With r2SCAN, we obtain for Cd$_{2}$HgS$_{2}$Te(100) surface (I$\bar{4}$m2) (4.3 Å thick film) an E$_{vac}$ − E$_{VBM}$ of 5.56 eV. With r²SCAN+SOC, we obtain for BaSrPd$_{2}$Ga$_{2}$ (P$\bar{3}$m1) a DOS within ~0.4 eV of E$_{F}$ of 0.701 states/eV per atom. With optPBE-vdW, we obtain for a neutral antimony antisite on the gallium site (site 5 of 8) in Ga$_{8}$PAs$_{4}$Sb$_{3}$ (Cm) (pure-element reservoirs, 32-atom supercell) (remark: doubtful: it includes the strain energy of another functional's geometry) a formation enthalpy of 2.07 eV. Calculations on selenium incorporated on the oxygen sublattice in pyrite-type IrO$_{2}$ (1-in-16 replacement) with SevenNet-l3i5 (machine-learned potential) yield a substitution energy E$_{sub}$ of 3.96 eV. Calculations on the neutral boron vacancy in CeNi$_{4}$B (P6/mmm) (36 atoms/cell) with r²SCAN+rVV10 yield a DOS within ~0.4 eV of E$_{F}$ of 1.165 states/eV per atom. Calculations on VO$_{2}$(100) surface (P$\bar{1}$) (4.6 Å thick film) with MACE-MPA-0 (machine-learned potential) yield a surface energy σ of 0.90 J m-2. Calculations on Sn$_{5}$HgSe$_{6}$ (C2/m) with r2SCAN yield an atomic volume of 26.6 A^3/atom. Calculations on neutral interstitial rhodium in Y$_{3}$IrRhPtZn$_{3}$ (P3) (27 atoms/cell) with optB88-vdW yield a DOS within ~0.4 eV of E$_{F}$ of 0.511 states/eV per atom. Calculations on the (001) surface of VNiGe (Pnma) (10.5 Å film) with PET-OMat-S (machine-learned potential) yield a surface energy σ of 2.10 J m-2. Calculations on a neutral germanium antisite on the silicon site in ordered Mn$_{5}$Ge$_{1.5}$Si$_{1.5}$ (P$\bar{6}$2m) (pure-element reservoirs, 32-atom supercell) with PBEsol yield a formation enthalpy of 0.65 eV. Calculations on Mg$_{2}$InBi(100) surface (Pmmn) (10.5 Å thick film) with HSE06 (remark: doubtful: it includes the strain energy of another functional's geometry) yield a surface energy σ of 0.30 J m-2. With LDA, we obtain for the (10-11) surface of Ag2Cu2In (R-3m) (10.0 Å film) (remark: doubtful: it includes the strain energy of another functional's geometry) a surface energy σ of 0.69 J m-2. Calculations on a two-dimensional (2D) nanosheet of MnS$_{2}$ (P$\bar{3}$m1) (1 monolayer) with HSE06 yield a max. atomic spin moment m$_{s}$ of 3.420 μ_B. With MS-B86bl, we obtain for the neutral hafnium vacancy in ordered Hf$_{0.5}$Ti$_{0.5}$Zn (Fm$\bar{3}$m) (32 atoms/cell) a DOS within ~0.4 eV of E$_{F}$ of 0.750 states/eV per atom. With PBEsol, we obtain for Sr substituting for K in K2IrF6 (P-3m1) (1 in 6) a DOS within ~0.4 eV of E$_{F}$ of 0.626 states/eV per atom, an electron spin polarization in an energy window around E$_{F}$ of -39.32 %, a total spin magnetic moment of the cell of 2 μ_B and a max. atomic spin moment m$_{s}$ of 0.377 μ_B. With r²SCAN+rVV10, we obtain for Mg$_{4}$NiO$_{5}$(100) surface (C2/m) (4.3 Å thick film) (remark: doubtful) a workfunction of 4.24 eV.